DFT results

formula & system & theory & remark & log10 of the gas-surface reaction rate per open site in s⁻¹ at 1 Torr and 250 °C, gas phase as the initial state & log10 of the gas-surface reaction rate per open site in s⁻¹ at 1 Torr and 600 °C, gas phase as the initial state & log10 of the rate coefficient in s⁻¹ for crossing the activation barrier from the adsorbed state, 25 °C & log10 of the rate coefficient in s⁻¹ for crossing the activation barrier from the adsorbed state, 250 °C & log10 of the rate coefficient in s⁻¹ for crossing the activation barrier from the adsorbed state, 600 °C \\
\hline
a-SiO$_{2}$ with 4.1 OH/nm² & etch step (*O)3Si(OH) + HF(g) → (*O)3SiF + H2O(g) (HF replacing OH, with a neighbouring group of the surface as the proton's relay), starting geometry around one Si atom: Si-O bonds of 1.59, 1.61, 1.64 and 1.65 Å, in a cell of 1.45 nm² & transition-state theory on ωB97M-V//r²SCAN+rVV10 & r2SCAN+rVV10 missed its lab check on barriers; one patch of a glass that a learned potential made; one site of one small amorphous model; the surface is metastable, as it has a lower form & 1.2 & 1.4 & -0.7 & 4.5 & 7.2 \\